According to GGA-PBEsol, Se2SnSr [Cm, no. 8] (remark: doubtful: the gap is so narrow that the bands may be inverted) has an average electron effective mass of 0.13 m₀.